Simulation summary

hydroxylated α-cristobalite SiO<sub>2</sub>(101) with 4.9 single silanols per nm², reaction O-H* + AlMe2Cl → O-AlMeCl* + CH4 (first ligand exchange), 1.63 nm² slab cell
functional: r2SCAN+rVV10
H-C distance at the transition state (a bond that the reaction forms): 1.53 Å
Al-O distance at the transition state (a bond that the reaction forms): 1.84 Å
O-H distance at the transition state (a bond that the reaction breaks): 1.16 Å
Al-C distance at the transition state (a bond that the reaction breaks): 2.07 Å
lower bound on the transition state's imaginary frequency: 1071 cm-1